amorphous In-Zn-O with In:Zn = 1:1, In atom (neighbours O at 2.15, 2.19, 2.21, 2.22, 2.36 and 2.40 Å; nearest metal In at 3.22 Å; 3.24 Å from the defect) at interstitial H (charge 0; as H on metal; nearest metals Zn at 1.7 Å, Zn at 1.9 Å, Zn at 2.5 Å, Zn at 3.1 Å and Zn at 3.1 Å) by r²SCAN (remark: a learned potential made the glass; the structure isn't a minimum in HSE06; this method's Ga and In couplings were 30 to 70% too small in two measured radicals; the isotropic part lacks core polarization; this form is never the stable one in HSE06) => ¹¹⁵In isotropic hyperfine coupling constant -20.4 MHz, A$_{min}$(¹¹⁵In) (hyperfine principal value of smallest magnitude) -19.9 MHz, ¹¹⁵In hyperfine coupling tensor principal component (intermediate in magnitude) -20.2 MHz, ¹¹⁵In HFCC (largest-magnitude principal component) -21.0 MHz
amorphous In-Zn-O with In:Zn = 1:2, In atom (neighbours O at 2.05, 2.07, 2.08 and 2.30 Å; nearest metal Zn at 2.86 Å; 2.09 Å from the defect) at an O vacancy (charge +1; the missing O was bonded to 2 In and 1 Zn; nearest metals Zn at 1.7 Å, In at 2.1 Å, In at 2.1 Å, Zn at 2.9 Å and Zn at 3.2 Å) by LAK on r²SCAN geometries (remark: not checked against measurements; a learned potential made the glass; the isotropic part lacks core polarization; this form is never the stable one in HSE06) => ¹¹⁵In isotropic hyperfine coupling constant 613 MHz, A$_{min}$(¹¹⁵In) (hyperfine principal value of smallest magnitude) 563 MHz, ¹¹⁵In hyperfine coupling tensor principal component (intermediate in magnitude) 564 MHz, ¹¹⁵In HFCC (largest-magnitude principal component) 711 MHz
amorphous indium gallium zinc oxide with an atomic ratio of In:Ga:Zn = 1:2:1, In atom (neighbours O at 2.04, 2.10, 2.15, 2.16 and 2.20 Å; nearest metal Ga at 3.01 Å; 3.77 Å from the defect) at an O vacancy (charge +1; the missing O was bonded to 1 Ga and 3 Zn; nearest metals Zn at 1.8 Å, Zn at 1.8 Å, Zn at 2.1 Å, Ga at 2.7 Å and In at 3.5 Å) by r²SCAN (remark: not checked against measurements; a learned potential made the glass; it may ionize in a larger cell; this method's Ga and In couplings were 30 to 70% too small in two measured radicals; the isotropic part lacks core polarization; this form is never the stable one in HSE06) => ¹¹⁵In isotropic hyperfine coupling constant 114 MHz, A$_{min}$(¹¹⁵In) (hyperfine principal value of smallest magnitude) 113 MHz, ¹¹⁵In hyperfine coupling tensor principal component (intermediate in magnitude) 114 MHz, ¹¹⁵In HFCC (largest-magnitude principal component) 115 MHz
low-density non-crystalline InGaZnO$_{4}$ (mass density 5.53 g/cm³), In atom (neighbours O at 2.05, 2.06, 2.10 and 2.11 Å; H at 2.43 Å; nearest metal Zn at 3.18 Å; 2.43 Å from the defect) at interstitial H (charge 0; as H on metal; nearest metals Zn at 1.7 Å, In at 2.4 Å, Zn at 2.7 Å, Zn at 3.0 Å and Zn at 3.8 Å) by HSE06 on r²SCAN geometries (remark: a learned potential made the glass; the structure isn't a minimum in HSE06; this method's Ga and In couplings were 30 to 70% too small in two measured radicals; the isotropic part lacks core polarization; this form is never the stable one in HSE06) => ¹¹⁵In isotropic hyperfine coupling constant -140 MHz, A$_{min}$(¹¹⁵In) (hyperfine principal value of smallest magnitude) -136 MHz, ¹¹⁵In hyperfine coupling tensor principal component (intermediate in magnitude) -139 MHz, ¹¹⁵In HFCC (largest-magnitude principal component) -144 MHz
amorphous indium gallium zinc oxide with an atomic ratio of In:Ga:Zn = 1:1:2, In atom (neighbours O at 2.13, 2.14, 2.30, 2.33 and 2.35 Å; nearest metal Zn at 2.92 Å; 2.11 Å from the defect) with the most spin in its sphere at an O vacancy (charge +1; the missing O was bonded to 2 In and 2 Zn; nearest metals Zn at 2.0 Å, In at 2.1 Å, In at 2.3 Å, Zn at 2.4 Å and In at 3.2 Å) by r²SCAN (remark: not checked against measurements; a learned potential made the glass; this method's Ga and In couplings were 30 to 70% too small in two measured radicals; the isotropic part lacks core polarization; this form is never the stable one in HSE06) => ¹¹⁵In isotropic hyperfine coupling constant 2286 MHz, A$_{min}$(¹¹⁵In) (hyperfine principal value of smallest magnitude) 2234 MHz, ¹¹⁵In hyperfine coupling tensor principal component (intermediate in magnitude) 2236 MHz, ¹¹⁵In HFCC (largest-magnitude principal component) 2389 MHz
amorphous In-Zn-O with In:Zn = 1:3, In atom (neighbours O at 2.03, 2.08, 2.09 and 2.11 Å; nearest metal Zn at 2.98 Å; 2.65 Å from the defect) at interstitial H (charge 0; as H on metal; nearest metals Zn at 1.7 Å, Zn at 1.9 Å, In at 2.1 Å, In at 2.7 Å and Zn at 3.1 Å) by LAK on r²SCAN geometries (remark: a learned potential made the glass; the structure isn't a minimum in HSE06; the isotropic part lacks core polarization; this form is never the stable one in HSE06) => ¹¹⁵In isotropic hyperfine coupling constant -58.8 MHz, A$_{min}$(¹¹⁵In) (hyperfine principal value of smallest magnitude) -57.2 MHz, ¹¹⁵In hyperfine coupling tensor principal component (intermediate in magnitude) -58.7 MHz, ¹¹⁵In HFCC (largest-magnitude principal component) -60.4 MHz
amorphous In-Ga oxide (In:Ga = 3:1), In atom (neighbours O at 2.11, 2.12, 2.14, 2.19 and 2.20 Å; nearest metal Ga at 2.91 Å; 2.12 Å from the defect) at an O vacancy (charge +1; the missing O was bonded to 1 In and 2 Ga; nearest metals Ga at 1.7 Å, In at 2.1 Å, Ga at 2.1 Å, Ga at 3.2 Å and In at 3.2 Å) by HSE06 on r²SCAN geometries (remark: not checked against measurements; a learned potential made the glass; this method's Ga and In couplings were 30 to 70% too small in two measured radicals; the isotropic part lacks core polarization; this form is never the stable one in HSE06) => ¹¹⁵In isotropic hyperfine coupling constant 535 MHz, A$_{min}$(¹¹⁵In) (hyperfine principal value of smallest magnitude) 487 MHz, ¹¹⁵In hyperfine coupling tensor principal component (intermediate in magnitude) 490 MHz, ¹¹⁵In HFCC (largest-magnitude principal component) 628 MHz
amorphous indium gallium zinc oxide with an atomic ratio of In:Ga:Zn = 1:3:2, In atom (neighbours O at 2.11, 2.12, 2.18, 2.19, 2.29 and 2.44 Å; nearest metal Ga at 2.97 Å; 2.44 Å from the defect) at an O vacancy (charge +1; the missing O was bonded to 1 In and 3 Ga; nearest metals Ga at 1.6 Å, Ga at 1.8 Å, Ga at 2.3 Å, In at 2.4 Å and Ga at 3.2 Å) by HSE06 on r²SCAN geometries (remark: not checked against measurements; a learned potential made the glass; this method's Ga and In couplings were 30 to 70% too small in two measured radicals; the isotropic part lacks core polarization; this form is never the stable one in HSE06) => ¹¹⁵In isotropic hyperfine coupling constant -39.8 MHz, A$_{min}$(¹¹⁵In) (hyperfine principal value of smallest magnitude) -37.2 MHz, ¹¹⁵In hyperfine coupling tensor principal component (intermediate in magnitude) -40.5 MHz, ¹¹⁵In HFCC (largest-magnitude principal component) -41.6 MHz
amorphous In-Zn-O with In:Zn = 2:1, In atom (neighbours O at 2.08, 2.08, 2.09 and 2.16 Å; nearest metal In at 3.17 Å; 2.12 Å from the defect) at an O vacancy (charge +1; the missing O was bonded to 3 In; nearest metals In at 1.9 Å, In at 2.1 Å, In at 2.2 Å, Zn at 3.5 Å and Zn at 3.6 Å) by r²SCAN (remark: not checked against measurements; a learned potential made the glass; the structure isn't a minimum in HSE06; it may ionize in a larger cell; this method's Ga and In couplings were 30 to 70% too small in two measured radicals; the isotropic part lacks core polarization; this form is never the stable one in HSE06) => ¹¹⁵In isotropic hyperfine coupling constant 530 MHz, A$_{min}$(¹¹⁵In) (hyperfine principal value of smallest magnitude) 512 MHz, ¹¹⁵In hyperfine coupling tensor principal component (intermediate in magnitude) 514 MHz, ¹¹⁵In HFCC (largest-magnitude principal component) 563 MHz
amorphous indium gallium zinc oxide with an atomic ratio of In:Ga:Zn = 2:1:1, In atom (neighbours O at 2.12, 2.13, 2.15, 2.16 and 2.28 Å; nearest metal In at 3.08 Å; 2.23 Å from the defect) at an O vacancy (charge +1; the missing O was bonded to 2 In and 1 Ga; nearest metals In at 1.9 Å, Ga at 2.2 Å, In at 2.2 Å, Zn at 3.8 Å and In at 3.9 Å) by HSE06 on r²SCAN geometries (remark: not checked against measurements; a learned potential made the glass; this method's Ga and In couplings were 30 to 70% too small in two measured radicals; the isotropic part lacks core polarization; this form is never the stable one in HSE06) => ¹¹⁵In isotropic hyperfine coupling constant 112 MHz, A$_{min}$(¹¹⁵In) (hyperfine principal value of smallest magnitude) 94.0 MHz, ¹¹⁵In hyperfine coupling tensor principal component (intermediate in magnitude) 95.0 MHz, ¹¹⁵In HFCC (largest-magnitude principal component) 146 MHz
amorphous indium gallium zinc oxide with an atomic ratio of In:Ga:Zn = 2:1:2, metal with the most spin at an O vacancy (charge +1) by HSE06 on r²SCAN geometries (remark: not checked against measurements; a learned potential made the glass; this method's Ga and In couplings were 30 to 70% too small in two measured radicals; the isotropic part lacks core polarization; such forms are almost never the stable ones; most sites may ionize in a larger cell) => isotropic ¹¹⁵In hyperfine coupling (mean over 7 sites where that is In) 3481 MHz, minimum isotropic ¹¹⁵In hyperfine coupling constant among 7 sites where that atom is In 1999 MHz, maximum isotropic ¹¹⁵In hyperfine coupling constant among 7 sites where that atom is In 5157 MHz, scatter (1σ) of the isotropic ¹¹⁵In hyperfine coupling (over 7 sites where that is In) 1043 MHz
amorphous In-Ga-O with In:Ga = 1:2, In atom (neighbours O at 2.06, 2.10, 2.14, 2.15 and 2.16 Å; nearest metal Ga at 3.13 Å; 3.86 Å from the defect) at an O vacancy (charge +1; the missing O was bonded to 1 In and 2 Ga; nearest metals In at 2.1 Å, Ga at 2.3 Å, Ga at 2.4 Å, In at 3.1 Å and Ga at 3.5 Å) by r²SCAN (remark: not checked against measurements; a learned potential made the glass; this method's Ga and In couplings were 30 to 70% too small in two measured radicals; the isotropic part lacks core polarization; this form is never the stable one in HSE06) => ¹¹⁵In isotropic hyperfine coupling constant 73.5 MHz, A$_{min}$(¹¹⁵In) (hyperfine principal value of smallest magnitude) 72.8 MHz, ¹¹⁵In hyperfine coupling tensor principal component (intermediate in magnitude) 73.2 MHz, ¹¹⁵In HFCC (largest-magnitude principal component) 74.5 MHz
amorphous indium gallium zinc oxide with an atomic ratio of In:Ga:Zn = 2:1:3, In atom (neighbours O at 2.08, 2.13, 2.13, 2.15 and 2.33 Å; nearest metal Zn at 2.99 Å; 5.32 Å from the defect) at an O vacancy (charge +1; the missing O was bonded to 2 In, 1 Ga and 1 Zn; nearest metals In at 1.9 Å, Zn at 2.2 Å, Ga at 2.3 Å, In at 2.8 Å and Zn at 3.7 Å) by LAK on r²SCAN geometries (remark: not checked against measurements; a learned potential made the glass; the isotropic part lacks core polarization; this form is never the stable one in HSE06) => ¹¹⁵In isotropic hyperfine coupling constant 40.9 MHz, A$_{min}$(¹¹⁵In) (hyperfine principal value of smallest magnitude) 39.8 MHz, ¹¹⁵In hyperfine coupling tensor principal component (intermediate in magnitude) 39.8 MHz, ¹¹⁵In HFCC (largest-magnitude principal component) 43.2 MHz
amorphous In-Zn oxide (In:Zn = 1:5), In atom (neighbours O at 2.07, 2.07, 2.15 and 2.19 Å; H at 2.00 Å; nearest metal Zn at 3.03 Å; 2.0 Å from the defect) at an O vacancy holding one H (charge 0; as H on metal; the missing O was bonded to 2 In and 1 Zn; nearest metals In at 2.3 Å, Zn at 2.5 Å, Zn at 2.6 Å, In at 2.7 Å and In at 2.8 Å) by r²SCAN (remark: not checked against measurements; a learned potential made the glass; the structure isn't a minimum in HSE06; this method's Ga and In couplings were 30 to 70% too small in two measured radicals; the isotropic part lacks core polarization; this form is never the stable one in HSE06) => ¹¹⁵In isotropic hyperfine coupling constant 39.8 MHz, A$_{min}$(¹¹⁵In) (hyperfine principal value of smallest magnitude) 33.7 MHz, ¹¹⁵In hyperfine coupling tensor principal component (intermediate in magnitude) 34.3 MHz, ¹¹⁵In HFCC (largest-magnitude principal component) 51.4 MHz
amorphous In-Ga-Zn oxide (In:Ga:Zn = 3:1:2), In atom (neighbours O at 2.12, 2.12, 2.12, 2.22, 2.22 and 2.33 Å; nearest metal Ga at 3.03 Å; 4.39 Å from the defect) at an O vacancy (charge +1; the missing O was bonded to 2 In, 1 Ga and 1 Zn; nearest metals Ga at 1.8 Å, In at 2.2 Å, In at 2.6 Å, Zn at 2.7 Å and Ga at 3.7 Å) by HSE06 on r²SCAN geometries (remark: not checked against measurements; a learned potential made the glass; it may ionize in a larger cell; this method's Ga and In couplings were 30 to 70% too small in two measured radicals; the isotropic part lacks core polarization; this form is never the stable one in HSE06) => ¹¹⁵In isotropic hyperfine coupling constant 138 MHz, A$_{min}$(¹¹⁵In) (hyperfine principal value of smallest magnitude) 136 MHz, ¹¹⁵In hyperfine coupling tensor principal component (intermediate in magnitude) 136 MHz, ¹¹⁵In HFCC (largest-magnitude principal component) 141 MHz
amorphous indium gallium zinc oxide with an atomic ratio of In:Ga:Zn = 4:2:3, In atom (neighbours O at 2.09, 2.11, 2.15, 2.17 and 2.23 Å; nearest metal Ga at 3.09 Å; 3.63 Å from the defect) at interstitial H (charge 0; as H on metal; nearest metals Zn at 1.7 Å, In at 2.4 Å, Zn at 3.0 Å, In at 3.2 Å and Zn at 3.2 Å) by HSE06 on r²SCAN geometries (remark: a learned potential made the glass; the structure isn't a minimum in HSE06; this method's Ga and In couplings were 30 to 70% too small in two measured radicals; the isotropic part lacks core polarization; this form is never the stable one in HSE06) => ¹¹⁵In isotropic hyperfine coupling constant -39.6 MHz, A$_{min}$(¹¹⁵In) (hyperfine principal value of smallest magnitude) -37.2 MHz, ¹¹⁵In hyperfine coupling tensor principal component (intermediate in magnitude) -40.5 MHz, ¹¹⁵In HFCC (largest-magnitude principal component) -41.3 MHz
amorphous In-Ga-Zn oxide (In:Ga:Zn = 3:1:1), In atom (neighbours O at 2.04, 2.21, 2.21, 2.23 and 2.29 Å; H at 1.90 Å; nearest metal In at 3.02 Å; 1.9 Å from the defect) at an O vacancy holding one H (charge 0; as H on metal; the missing O was bonded to 3 In; nearest metals In at 1.9 Å, In at 2.1 Å, In at 2.5 Å, Zn at 2.6 Å and In at 3.6 Å) by HSE06 on r²SCAN geometries (remark: not checked against measurements; a learned potential made the glass; this method's Ga and In couplings were 30 to 70% too small in two measured radicals; the isotropic part lacks core polarization; this form is never the stable one in HSE06) => ¹¹⁵In isotropic hyperfine coupling constant 156 MHz, A$_{min}$(¹¹⁵In) (hyperfine principal value of smallest magnitude) 145 MHz, ¹¹⁵In hyperfine coupling tensor principal component (intermediate in magnitude) 146 MHz, ¹¹⁵In HFCC (largest-magnitude principal component) 178 MHz
amorphous indium gallium zinc oxide with an atomic ratio of In:Ga:Zn = 1:4:1, In atom (neighbours O at 2.01, 2.08, 2.10, 2.10 and 2.24 Å; nearest metal Ga at 3.00 Å; 3.69 Å from the defect) at an O vacancy (charge +1; the missing O was bonded to 2 Ga; nearest metals Ga at 1.9 Å, Ga at 2.4 Å, Zn at 2.7 Å, Ga at 2.9 Å and Zn at 3.0 Å) by HSE06 on r²SCAN geometries (remark: not checked against measurements; a learned potential made the glass; this method's Ga and In couplings were 30 to 70% too small in two measured radicals; the isotropic part lacks core polarization; this form is never the stable one in HSE06) => ¹¹⁵In isotropic hyperfine coupling constant 60.6 MHz, A$_{min}$(¹¹⁵In) (hyperfine principal value of smallest magnitude) 59.7 MHz, ¹¹⁵In hyperfine coupling tensor principal component (intermediate in magnitude) 60.0 MHz, ¹¹⁵In HFCC (largest-magnitude principal component) 62.0 MHz
amorphous In-Zn-O with In:Zn = 5:1, In atom (neighbours O at 2.10, 2.12, 2.15, 2.18 and 2.22 Å; nearest metal In at 3.20 Å; 3.93 Å from the defect) at an O vacancy (charge +1; the missing O was bonded to 3 In; nearest metals In at 2.1 Å, In at 2.5 Å, In at 2.6 Å, In at 3.1 Å and In at 3.3 Å) by r²SCAN (remark: not checked against measurements; a learned potential made the glass; it may ionize in a larger cell; this method's Ga and In couplings were 30 to 70% too small in two measured radicals; the isotropic part lacks core polarization; this form is never the stable one in HSE06) => ¹¹⁵In isotropic hyperfine coupling constant 143 MHz, A$_{min}$(¹¹⁵In) (hyperfine principal value of smallest magnitude) 142 MHz, ¹¹⁵In hyperfine coupling tensor principal component (intermediate in magnitude) 142 MHz, ¹¹⁵In HFCC (largest-magnitude principal component) 144 MHz
amorphous In-Ga-O with In:Ga = 1:1, In atom (neighbours O at 2.13, 2.13, 2.21, 2.21 and 2.30 Å; nearest metal Ga at 3.12 Å; 4.55 Å from the defect) at an O vacancy (charge +1; the missing O was bonded to 3 Ga; nearest metals Ga at 1.8 Å, Ga at 2.5 Å, Ga at 2.7 Å, In at 3.0 Å and Ga at 3.3 Å) by r²SCAN (remark: not checked against measurements; a learned potential made the glass; it may ionize in a larger cell; this method's Ga and In couplings were 30 to 70% too small in two measured radicals; the isotropic part lacks core polarization; this form is never the stable one in HSE06) => ¹¹⁵In isotropic hyperfine coupling constant 142 MHz, A$_{min}$(¹¹⁵In) (hyperfine principal value of smallest magnitude) 141 MHz, ¹¹⁵In hyperfine coupling tensor principal component (intermediate in magnitude) 141 MHz, ¹¹⁵In HFCC (largest-magnitude principal component) 144 MHz
amorphous indium gallium zinc oxide with an atomic ratio of In:Ga:Zn = 2:3:1, In atom (neighbours O at 2.07, 2.13, 2.13, 2.19 and 2.48 Å; nearest metal Ga at 3.09 Å; 4.04 Å from the defect) at an O vacancy holding two H (charge +1; as H2; the missing O was bonded to 1 In, 2 Ga and 1 Zn; nearest metals Ga at 2.1 Å, Ga at 2.3 Å, In at 2.4 Å, Zn at 2.8 Å and Ga at 3.4 Å) by HSE06 on r²SCAN geometries (remark: not checked against measurements; a learned potential made the glass; this method's Ga and In couplings were 30 to 70% too small in two measured radicals; the isotropic part lacks core polarization; this form is never the stable one in HSE06) => ¹¹⁵In isotropic hyperfine coupling constant 83.0 MHz, A$_{min}$(¹¹⁵In) (hyperfine principal value of smallest magnitude) 82.0 MHz, ¹¹⁵In hyperfine coupling tensor principal component (intermediate in magnitude) 82.0 MHz, ¹¹⁵In HFCC (largest-magnitude principal component) 84.0 MHz
amorphous indium gallium zinc oxide with an atomic ratio of In:Ga:Zn = 3:2:1, In atom (neighbours O at 2.13, 2.15, 2.16, 2.17, 2.18 and 2.42 Å; nearest metal Ga at 2.86 Å; 5.12 Å from the defect) at an O vacancy holding one H (charge 0; as H on metal; the missing O was bonded to 1 Ga and 3 Zn; nearest metals Zn at 1.7 Å, Ga at 1.8 Å, Zn at 2.0 Å, In at 3.2 Å and Ga at 3.5 Å) by LAK on r²SCAN geometries (remark: not checked against measurements; a learned potential made the glass; the isotropic part lacks core polarization; this form is never the stable one in HSE06) => ¹¹⁵In isotropic hyperfine coupling constant 43.6 MHz, A$_{min}$(¹¹⁵In) (hyperfine principal value of smallest magnitude) 39.6 MHz, ¹¹⁵In hyperfine coupling tensor principal component (intermediate in magnitude) 40.1 MHz, ¹¹⁵In HFCC (largest-magnitude principal component) 51.1 MHz
amorphous In-Ga-O with In:Ga = 2:1, In atom (neighbours O at 2.12, 2.14, 2.15, 2.16 and 2.25 Å; nearest metal In at 3.21 Å; 4.45 Å from the defect) at an O vacancy (charge +1; the missing O was bonded to 2 In and 1 Ga; nearest metals In at 1.8 Å, In at 2.1 Å, Ga at 2.6 Å, Ga at 3.2 Å and Ga at 3.4 Å) by r²SCAN (remark: not checked against measurements; a learned potential made the glass; this method's Ga and In couplings were 30 to 70% too small in two measured radicals; the isotropic part lacks core polarization; this form is never the stable one in HSE06) => ¹¹⁵In isotropic hyperfine coupling constant 84.1 MHz, A$_{min}$(¹¹⁵In) (hyperfine principal value of smallest magnitude) 83.5 MHz, ¹¹⁵In hyperfine coupling tensor principal component (intermediate in magnitude) 84.0 MHz, ¹¹⁵In HFCC (largest-magnitude principal component) 84.8 MHz